Calculated properties

Formula & Space group & Theory & Result \\
\hline
YMg$_4$Ni$_2$ intermetallic & P4$_2$/mnm, #136 & r2SCAN meta-GGA & interband part of Im ε(ω) at a photon energy of 0.5 eV 107; interband part of Im ε(ω) at a photon energy of 0.75 eV 51; interband part of Im ε(ω) at a photon energy of 1 eV 33; interband part of Im ε(ω) at a photon energy of 1.25 eV 25; interband part of Im ε(ω) at a photon energy of 1.5 eV 25; interband part of Im ε(ω) at a photon energy of 2 eV 19 \\
YNiRhGa$_2$ intermetallic & P4/nmm, #129 & r2SCAN meta-GGA & interband part of Im ε(ω) at a photon energy of 3 eV 9.5; interband part of Im ε(ω) at a photon energy of 5 eV 6.6 \\
Cu$_3$SnSe$_3$S & Cm, #8 & r2SCAN meta-GGA & interband part of Im ε(ω) at a photon energy of 0.5 eV 17; interband part of Im ε(ω) at a photon energy of 0.75 eV 8.7; interband part of Im ε(ω) at a photon energy of 1 eV 3.5; interband part of Im ε(ω) at a photon energy of 1.25 eV 2.1; interband part of Im ε(ω) at a photon energy of 1.5 eV 3.8; interband part of Im ε(ω) at a photon energy of 2 eV 4.5 \\
La$_8$Ag$_2$Au intermetallic & C2/m, #12 & r2SCAN meta-GGA & interband part of Im ε(ω) at a photon energy of 0.5 eV 90; interband part of Im ε(ω) at a photon energy of 0.75 eV 66; interband part of Im ε(ω) at a photon energy of 1 eV 49; interband part of Im ε(ω) at a photon energy of 1.25 eV 39; interband part of Im ε(ω) at a photon energy of 1.5 eV 32; interband part of Im ε(ω) at a photon energy of 2 eV 20 \\
Pt4Cu3Si & I4/mmm & r2SCAN meta-GGA & interband part of Im ε(ω) at a photon energy of 0.5 eV 25; interband part of Im ε(ω) at a photon energy of 0.75 eV 21; interband part of Im ε(ω) at a photon energy of 1 eV 22; interband part of Im ε(ω) at a photon energy of 1.25 eV 22; interband part of Im ε(ω) at a photon energy of 1.5 eV 20; interband part of Im ε(ω) at a photon energy of 2 eV 21 \\
C$_6$H$_8$FeN$_{10}$O$_2$S$_2$ & C2/c, #15 & r2SCAN+rVV10 & interband part of Im ε(ω) at a photon energy of 0.5 eV 0.08; interband part of Im ε(ω) at a photon energy of 0.75 eV 0.42; interband part of Im ε(ω) at a photon energy of 1 eV 0.25; interband part of Im ε(ω) at a photon energy of 1.25 eV 0.00; interband part of Im ε(ω) at a photon energy of 1.5 eV 0.00; interband part of Im ε(ω) at a photon energy of 2 eV 0.44 \\
Sr$_3$Pd$_2$ intermetallic & P4/mbm, #127 & r2SCAN meta-GGA & interband part of Im ε(ω) at a photon energy of 0.5 eV 51; interband part of Im ε(ω) at a photon energy of 0.75 eV 33; interband part of Im ε(ω) at a photon energy of 1 eV 26; interband part of Im ε(ω) at a photon energy of 1.25 eV 30; interband part of Im ε(ω) at a photon energy of 1.5 eV 18; interband part of Im ε(ω) at a photon energy of 2 eV 12 \\
RhPt$_5$In$_2$ intermetallic & Pbam, #55 & r2SCAN meta-GGA & interband part of Im ε(ω) at a photon energy of 0.5 eV 34; interband part of Im ε(ω) at a photon energy of 0.75 eV 37; interband part of Im ε(ω) at a photon energy of 1 eV 33; interband part of Im ε(ω) at a photon energy of 1.25 eV 28; interband part of Im ε(ω) at a photon energy of 1.5 eV 25; interband part of Im ε(ω) at a photon energy of 2 eV 39 \\
La$_3$Ni$_4$Zn$_7$ intermetallic & C2/m, #12 & r2SCAN meta-GGA & interband part of Im ε(ω) at a photon energy of 0.5 eV 94; interband part of Im ε(ω) at a photon energy of 0.75 eV 53; interband part of Im ε(ω) at a photon energy of 1 eV 40; interband part of Im ε(ω) at a photon energy of 1.25 eV 33; interband part of Im ε(ω) at a photon energy of 1.5 eV 28; interband part of Im ε(ω) at a photon energy of 2 eV 21 \\
Ta$_4$Mn$_3$Ru intermetallic & Pmmm, #47 & r2SCAN meta-GGA & interband part of Im ε(ω) at a photon energy of 3 eV 28; interband part of Im ε(ω) at a photon energy of 5 eV 16 \\
Ti4NbMn5 & P4/mmm & r2SCAN meta-GGA & interband part of Im ε(ω) at a photon energy of 3 eV 23; interband part of Im ε(ω) at a photon energy of 5 eV 12 \\
Ba$_6$Sn$_2$NF & Fm$\bar{3}$m, #225 & r2SCAN+rVV10 & interband part of Im ε(ω) at a photon energy of 0.5 eV 13; interband part of Im ε(ω) at a photon energy of 0.75 eV 12; interband part of Im ε(ω) at a photon energy of 1 eV 11; interband part of Im ε(ω) at a photon energy of 1.25 eV 10; interband part of Im ε(ω) at a photon energy of 1.5 eV 9.8; interband part of Im ε(ω) at a photon energy of 2 eV 13 \\